Simulation summary

| Compound | Symmetry | Case | Method | Remark | Isotropic ⁶⁹Ga hyperfine coupling a [MHz] | Axial ⁶⁹Ga hyperfine coupling b (A∥ = a + 2b) [MHz] |
|---|---|---|---|---|---|---|
| wurtzite GaN | P63mc | In on Ga's site next to Mg on Ga's site, charge 0, spin 1/2, about C1 symmetry, nucleus: Ga with 4 N at 1.91 to 1.96 Å, 1.91 Å from the atom with the most spin, the 3rd highest in isotropic coupling's size of 3 such | HSE06 | may not be the lowest state of this charge; the cell is far too small for this state; sensitive to the k-mesh; the isotropic part lacks core polarization | -37.9 | -0.42 |